crystal	space group	system	functional	remark	result
F⁻ attack on a GeH2(OH)-SiH3 cluster representing SiGe with Ge–Si bond rupture in aqueous medium	-	3 added explicit waters, c(etchant) = 1 mol/L, direct no-adduct path instead of the lowest path located	DLPNO-CCSD(T)/CBS//B3LYP-D4 plus ωB97M-V/SMD solvation	this method missed its lab check; rough, as a constrained structure stands in for a saddle; ωB97M-V's barriers for Ge and SiGe are far above those from measured etch rates	Gibbs energy of activation at 25 °C taken as the largest increase from the reactants or any preceding minimum 157.5 kJ mol⁻¹
the Y vacancy on Al-terminated D019 Al3Y(10-11)	-	ideal cut, lowest-energy termination	DFT (r2SCAN)	not checked against measurements; its lowest form is Al vacancy plus Al on Y's site; a lower path may exist; this ideal face wouldn't be stable in equilibrium	hTST prefactor for jumps across [010] 1200 THz; abs(ν‡), imaginary mode at the transition state, across [010] 1.4 THz
reduced-density amorphous InGaZnO4 (ρ = 4.75 g cm⁻³)	-	In atom (with a share of the trapped electrons; neighbours O at 2.14, 2.16, 2.18, 2.33 and 2.41 Å; nearest metal In at 2.97 Å; 2.78 Å from the defect) at interstitial H (charge -1; as a hydroxyl; nearest metals Zn at 2.5 Å, In at 2.8 Å, Ga at 2.9 Å, In at 2.9 Å and Ga at 3.5 Å)	HSE06 on r2SCAN geometries	such values missed their lab check, which had only other elements; a learned potential made the glass; it may ionize in a larger cell; metals trap two of the electrons, and in HSE06 such forms are almost never as stable as charge +1; includes a lasting rearrangement of the glass	¹¹⁵In NQCC (C_Q) 230 MHz; ηQ 0.25
W(110) (clean surface)	-	reaction HfCp(NMe2)3 → C11H22HfN3* + H* (by C-H scission; HfCp(NMe2)3 = (cyclopentadienyl)tris(dimethylamido)hafnium) at a full inhibitor layer of butylamine (bound by BuNH2 → C4H10N* + ½ H2; 6.1 per nm²), 1.48 nm² supercell, gas pressure 10 Pa	transition-state theory on rev-vdW-DF2//r2SCAN+rVV10	not checked against measurements; from a constrained structure, not a true saddle; the final products' energy is unknown; the inhibitors move aside, over an unknown barrier; with estimated vibrations	log10 of the site-normalised net rate (s⁻¹) at 150 °C, parallel reactions not considered -98.4; log10 of the site-normalised net rate (s⁻¹) at 250 °C, parallel reactions not considered -81.0; log10 of the site-normalised net rate (s⁻¹) at 350 °C, parallel reactions not considered -69.1
zincite (ZnO)	-	(Mg_Zn + Li_Zn) complex, charge -1, atom: Li with 4 O at 1.97 to 1.98 Å, part of the defect	PBEsol ΔSCF on r2SCAN geometries	such values missed their lab check, which had only other elements	Li 1s XPS chemical shift vs. Li on the Zn site (q = -1) 0.01 eV
SiCl4 adsorbed on a free monolayer of h-BN	-	coverage 0.74 per nm², intact	r2SCAN+rVV10	-	shortest non-bonded adsorbate Cl to surface B distance 3.56 angstrom; largest Δr(Si–Cl) upon adsorption 0.001 angstrom
Ru	P63/mmc, #194	interstitial chlorine at the prism-plane ⟨a⟩-type edge dislocation, Burgers vector b = 1/3⟨11-20⟩, dislocation line ∥ [0001], glide plane (1-100), defect spacing along the line 8.5 Å	RPBE on PBEsol geometries	the same calculation in r2SCAN missed its lab check in other metals	binding energy to the dislocation (positive = attractive) 5.04 eV
bimolecular gas-phase abstraction step H + TiBr4 → TiBr3 + HBr	-	-	ωB97M-V//ωB97X-D3(BJ)	-	Eckart κ(T) for the highest transition state at T = 100 °C 2.9; Eckart κ(T) for the highest transition state at T = 200 °C 1.9; Eckart κ(T) for the highest transition state at T = 300 °C 1.6; Eckart κ(T) for the highest transition state at T = 400 °C 1.4